r2SCAN on r2SCAN+rVV10 geometries run on surface-fluorinated monoclinic HfO2(001) bearing 7.6 bridging fluorine atoms per square nanometer, F atom (bonded to Hf of the surface) of reacted ClF3 (split into ClF2 (on O) and F (on Hf)), adsorbed at an areal density of 0.95/nm² (remark: one of several forms of this termination; the surface is metastable, as it has a lower form; other products may be lower) finished: Bader charge of F (ground state) = -0.67 e, Bader charge of F (with the core hole, counting its charge) = 0.03 e, adsorbate's gain of Bader electrons with the core hole (which overstates the charge transfer) = 0.22